Calculations on a 2D sheet of NbS2H in R3m (3-layer stack) with r2SCAN+D3(BJ) (remark: doubtful) yield a VBM depth below vacuum of 6.4 eV.

Calculations on the KLiO (001) surface in Cmce (6.4 Å thick layer) with HSEsol yield a VBM depth below vacuum of 4.5 eV.

With HSE06 hybrid DFT, we obtain for the (100) surface of CdO in I4/mcm (7.6 Å film) a VBM depth below vacuum of 5.5 eV.

Calculations on the (11-20) surface of KCdBiCl6 in P312 (10.4 Å film) with GGA-PBEsol yield a VBM depth below vacuum of 7.2 eV.

Calculations on the calcium nitride chloride (11-20) surface in P63/mmc (3.6 Å thick layer) with HISS yield a VBM depth below vacuum of 3.6 eV.

Calculations on a 2D sheet of CaPb2Br6 with GGA-PBEsol yield a VBM depth below vacuum of 6.9 eV.

Calculations on the (010) surface of CdHg2Zn2Se5 in Imm2 (4.2 Å film) with r2SCAN meta-GGA yield a VBM depth below vacuum of 5.6 eV.

Calculations on the SrRuOsO6 (11-20) surface in P312 (5.3 Å thick layer) with mBEEF yield a VBM depth below vacuum of 4.5 eV.

With HSE06 hybrid DFT, we obtain for the calcium silicon nitride (110) surface in I-42d (7.4 Å thick layer) a VBM depth below vacuum of 5.1 eV.

Calculations on the In2ZrF6 (010) surface in C2/m (3.9 Å thick layer) with HSE12s yield a VBM depth below vacuum of 7.5 eV.

With r2SCAN meta-GGA, we obtain for the Ba2MgF6 (10-10) surface in P-3m1 (9.9 Å thick layer) a VBM depth below vacuum of 6.2 eV.

With HISS, we obtain for the (100) surface of Tl2ZnF4 in I4/mmm (10.3 Å film) a VBM depth below vacuum of 7.3 eV.

With r2SCAN meta-GGA, we obtain for a thin film exposing the (100) face of YInGaN3 (thickness: approx. 11 Å, indexing: ordered cell, substitution: Sb for outermost N) a VBM depth below vacuum of 4.4 eV.

Calculations on the Ag2HgGeSe4 (100) surface in I-42m (5.9 Å thick layer) with HSE06 hybrid DFT yield a VBM depth below vacuum of 6.3 eV.

Calculations on a thin film exposing the (11-20) face of FrZnBi (around 9 Å in thickness) with r2SCAN meta-GGA yield a VBM depth below vacuum of 3.4 eV.

With rev-vdW-DF2, we obtain for a 2D sheet of Hf2S3Te in C2/m (4-layer stack) a VBM depth below vacuum of 5.1 eV.

Calculations on the Zn3SeTe2 (010) surface in Cc (6.3 Å thick layer) with HISS+SOC yield a VBM depth below vacuum of 5.9 eV.

Calculations on the (010) surface of MgCd5Te6 in Cm (13.7 Å film) with vdW-DF2 yield a VBM depth below vacuum of 5.6 eV.

Calculations on the (100) surface of TlSbF6 in C2/m (11.4 Å film) with HSE06 hybrid DFT yield a VBM depth below vacuum of 9.0 eV.

With r2SCAN+rVV10, we obtain for the (100) surface of Li2GeF6 in P42/mnm (9.2 Å film) a VBM depth below vacuum of 8.3 eV.

Calculations on the (10-10) surface of KRhSe2 in P-3m1 (13.2 Å film) with optB88-vdW yield a VBM depth below vacuum of 3.7 eV.

Calculations on the ScTiTaO6 (100) surface in P42nm (4.7 Å thick layer) with r2SCAN meta-GGA yield a VBM depth below vacuum of 8.2 eV.

Calculations on the (010) surface of K2Ti2O5 in C2/m (5.7 Å film) with HSE06 hybrid DFT yield a VBM depth below vacuum of 6.4 eV.

Calculations on the Sr2FeTaO6 (010) surface in P21/c (11.2 Å thick layer) with GGA-PBEsol (remark: not the ground state) yield a VBM depth below vacuum of 4.7 eV.

With GGA-PBEsol, we obtain for S substituting for Se in a sheet of SbSeCl (1 in 10) a VBM depth below vacuum of 6.0 eV.

Calculations on the (001) surface of ScSbO4 in P21/c (5.3 Å film) with SCAN+rVV10 yield a VBM depth below vacuum of 7.2 eV.

Calculations on the hexagonal zinc metatitanate (10-11) surface (8.4 Å thick layer) with GGA-PBEsol yield a VBM depth below vacuum of 6.7 eV.

Calculations on the KNaHg2Br6 (11-20) surface in R-3 (3.6 Å thick layer) with HSE06 hybrid DFT yield a VBM depth below vacuum of 7.2 eV.

With r2SCAN+D3(BJ), we obtain for a sheet of tetragonal BiOBr in P4/nmm (3 layers) a VBM depth below vacuum of 7.4 eV. Experiment gives BiOBr (P4/nmm) an ionisation energy of 5.94 eV (as-prepared powder, UPS).

Calculations on the SrBiF5 (010) surface in C2/c (8.0 Å thick layer) with r2SCAN meta-GGA yield a VBM depth below vacuum of 6.4 eV.

Calculations on the YSc4N5 (100) surface in C2/m (18.6 Å thick layer) with GGA-PBEsol yield a VBM depth below vacuum of 3.8 eV.

With r2SCAN meta-GGA, we obtain for a (001) slab of michenerite (PdBiTe) (6.6 Å thick layer) a VBM depth below vacuum of 4.7 eV.